Simulation summary

In5 Pd1 (No. 123) by PET-OMat-S (machine-learned potential) => C44 10.63 GPa, Poisson's ratio (Hill) 0.329, vL (polycrystal) 2.643 km s⁻¹, polycrystalline shear wave velocity 1.334 km s⁻¹, Debye temperature from elastic wave velocities 148.7 K
Cd3Hg2ZnS6 (P3m1) by MACE-MPA-0 (machine-learned potential) => C44 13.84 GPa, Poisson's ratio (Hill) 0.359, vL (polycrystal) 3.665 km s⁻¹, polycrystalline shear wave velocity 1.719 km s⁻¹, Debye temperature from elastic wave velocities 195.6 K
SrPdTl (P-62m) by GGA-PBEsol => C44 33.38 GPa, Poisson's ratio (Hill) 0.320, vL (polycrystal) 3.150 km s⁻¹, polycrystalline shear wave velocity 1.621 km s⁻¹, Debye temperature from elastic wave velocities 185.9 K
FeB2 (iron diboride) (No. 191) by PET-OMat-S (machine-learned potential) => C44 66.14 GPa, Poisson's ratio (Hill) 0.282, vL (polycrystal) 7.538 km s⁻¹, polycrystalline shear wave velocity 4.155 km s⁻¹, Debye temperature from elastic wave velocities 711.1 K
Ag1 Cd2 Sc1 (No. 225) by r²SCAN => C44 58.45 GPa, Poisson's ratio (Hill) 0.353
Al1 Ta1 Ti1 (No. 194) by PET-OMAD-S (machine-learned potential) => C44 56.61 GPa, Poisson's ratio (Hill) 0.294, vL (polycrystal) 5.067 km s⁻¹, polycrystalline shear wave velocity 2.736 km s⁻¹, Debye temperature from elastic wave velocities 358.3 K
Mn2 P2 Ti1 (No. 139) by SevenNet-l3i5 (machine-learned potential) (remark: doubtful: it relaxed to a cell whose proportions differ from the given one's by over 8%) => C44 2.62 GPa, Poisson's ratio (Hill) 0.459
C3 Mo2 Ta4 (No. 156), lattice fixed to that of Ta4Cr2C3 by GGA-PBEsol => C44 171.6 GPa, Poisson's ratio (Hill) 0.287, vL (polycrystal) 6.538 km s⁻¹, polycrystalline shear wave velocity 3.574 km s⁻¹, Debye temperature from elastic wave velocities 514.1 K
Ge2 O6 Sr1 Zn1 (No. 148) by MACE-MPA-0 (machine-learned potential) => C44 24.99 GPa, Poisson's ratio (Hill) 0.307, vL (polycrystal) 5.943 km s⁻¹, polycrystalline shear wave velocity 3.134 km s⁻¹, Debye temperature from elastic wave velocities 436.2 K
Mn4Co2SiGe (P-4m2) by PET-OMat-S (machine-learned potential) => C44 134.2 GPa, Poisson's ratio (Hill) 0.281, vL (polycrystal) 6.485 km s⁻¹, polycrystalline shear wave velocity 3.577 km s⁻¹, Debye temperature from elastic wave velocities 526.1 K
Co1 Ge1 Ni3 Si1 (No. 156) by MACE-MPA-0 (machine-learned potential) => C44 46.79 GPa, Poisson's ratio (Hill) 0.389, vL (polycrystal) 5.481 km s⁻¹, polycrystalline shear wave velocity 2.332 km s⁻¹, Debye temperature from elastic wave velocities 350.1 K
Al1 Co1 Rh1 (No. 156) by PET-OMat-S (machine-learned potential) => C44 80.75 GPa, Poisson's ratio (Hill) 0.280, vL (polycrystal) 5.925 km s⁻¹, polycrystalline shear wave velocity 3.276 km s⁻¹, Debye temperature from elastic wave velocities 457.5 K
CuAu-type NbIr by PET-OMat-S (machine-learned potential) => C44 116.4 GPa, Poisson's ratio (Hill) 0.331, vL (polycrystal) 5.045 km s⁻¹, polycrystalline shear wave velocity 2.538 km s⁻¹, Debye temperature from elastic wave velocities 335.0 K
Ti3Ni4 (I4/mmm) by PET-OMat-S (machine-learned potential) => C44 66.49 GPa, Poisson's ratio (Hill) 0.338
Hf2NbGa2 (P4/mbm), on the lattice of Ta2NbGa2 by PET-OMat-S (machine-learned potential) => C44 128.7 GPa, Poisson's ratio (Hill) 0.297, vL (polycrystal) 5.238 km s⁻¹, polycrystalline shear wave velocity 2.812 km s⁻¹, Debye temperature from elastic wave velocities 364.6 K
Nb8Fe (I4/mmm) by PET-OMat-S (machine-learned potential) => C44 15.99 GPa, Poisson's ratio (Hill) 0.423, vL (polycrystal) 5.075 km s⁻¹, polycrystalline shear wave velocity 1.849 km s⁻¹, Debye temperature from elastic wave velocities 240.9 K
Ge4 Mn1 Ni3 Sc2 (No. 115) by MACE-MPA-0 (machine-learned potential) => C44 47.64 GPa, Poisson's ratio (Hill) 0.356, vL (polycrystal) 5.017 km s⁻¹, polycrystalline shear wave velocity 2.370 km s⁻¹, Debye temperature from elastic wave velocities 318.6 K
Al4 Cu1 Ni2 Pt1 (No. 99) by HSE => C44 106.4 GPa, vL (polycrystal) 5.595 km s⁻¹, polycrystalline shear wave velocity 2.867 km s⁻¹, Debye temperature from elastic wave velocities 408.7 K
Ge2SnS3 (P-3m1) by GGA-PBEsol => C44 66.06 GPa, Poisson's ratio (Hill) 0.234, vL (polycrystal) 5.100 km s⁻¹, polycrystalline shear wave velocity 3.004 km s⁻¹, Debye temperature from elastic wave velocities 362.1 K
Ag1 Te2 Tl1 (No. 122), lattice fixed to that of AgInTe2 by GGA-PBEsol => C44 16.79 GPa, Poisson's ratio (Hill) 0.387, vL (polycrystal) 2.991 km s⁻¹, polycrystalline shear wave velocity 1.283 km s⁻¹, Debye temperature from elastic wave velocities 134.6 K
Ca1 K2 Se2 (No. 164) by PET-OMAD-S (machine-learned potential) => C44 15.23 GPa, Poisson's ratio (Hill) 0.290, vL (polycrystal) 3.498 km s⁻¹, polycrystalline shear wave velocity 1.902 km s⁻¹, Debye temperature from elastic wave velocities 201.6 K
Mg3Al2O6 (R3m) by SevenNet-l3i5 (machine-learned potential) => C44 54.29 GPa, Poisson's ratio (Hill) 0.345, vL (polycrystal) 8.521 km s⁻¹, polycrystalline shear wave velocity 4.142 km s⁻¹, Debye temperature from elastic wave velocities 627.4 K
Ba2 Nb1 O4 (No. 139) by SevenNet-0 (machine-learned potential) => C44 33.39 GPa, Poisson's ratio (Hill) 0.293, vL (polycrystal) 4.719 km s⁻¹, polycrystalline shear wave velocity 2.551 km s⁻¹, Debye temperature from elastic wave velocities 331.1 K
In1 Li3 (No. 139) by PET-OMat-S (machine-learned potential) => C44 23.86 GPa, Poisson's ratio (Hill) 0.255, vL (polycrystal) 3.751 km s⁻¹, polycrystalline shear wave velocity 2.150 km s⁻¹, Debye temperature from elastic wave velocities 270.1 K
Ta2Cr (I4/mmm) by MACE-MPA-0 (machine-learned potential) => C44 78.00 GPa, Poisson's ratio (Hill) 0.342, vL (polycrystal) 5.019 km s⁻¹, polycrystalline shear wave velocity 2.462 km s⁻¹, Debye temperature from elastic wave velocities 326.5 K
Fe2 Ru1 V1 (No. 123) by PET-OMat-S (machine-learned potential) => C44 115.2 GPa, Poisson's ratio (Hill) 0.293, vL (polycrystal) 4.601 km s⁻¹, polycrystalline shear wave velocity 2.488 km s⁻¹, Debye temperature from elastic wave velocities 358.7 K
Co2 Fe1 Rh1 (No. 123) by PET-OMat-S (machine-learned potential) => C44 116.9 GPa, Poisson's ratio (Hill) 0.245
Ga4 In1 Ir1 La1 (No. 123) by SevenNet-l3i5 (machine-learned potential) => C44 27.07 GPa, Poisson's ratio (Hill) 0.340, vL (polycrystal) 3.815 km s⁻¹, polycrystalline shear wave velocity 1.878 km s⁻¹, Debye temperature from elastic wave velocities 228.9 K
BaScTe2F (P4/mmm) by GGA-PBEsol => C44 25.99 GPa, Poisson's ratio (Hill) 0.253, vL (polycrystal) 4.211 km s⁻¹, polycrystalline shear wave velocity 2.421 km s⁻¹, Debye temperature from elastic wave velocities 265.6 K
In2 Ni6 Sb1 Sn1 (No. 187) by PET-OMat-S (machine-learned potential) => C44 44.51 GPa, Poisson's ratio (Hill) 0.332, vL (polycrystal) 4.618 km s⁻¹, polycrystalline shear wave velocity 2.317 km s⁻¹, Debye temperature from elastic wave velocities 308.1 K
Al3 Co3 W2 (No. 99) by EAM (force field) (remark: doubtful: it relaxed to a cell whose proportions differ from the given one's by over 8%) => C44 65.62 GPa, Poisson's ratio (Hill) 0.346, vL (polycrystal) 4.785 km s⁻¹, polycrystalline shear wave velocity 2.320 km s⁻¹, Debye temperature from elastic wave velocities 316.9 K
Al4 Ni1 Rh1 Ru2 (No. 99) by HSE => C44 115.3 GPa, Poisson's ratio (Hill) 0.250, vL (polycrystal) 6.961 km s⁻¹, polycrystalline shear wave velocity 4.019 km s⁻¹, Debye temperature from elastic wave velocities 567.4 K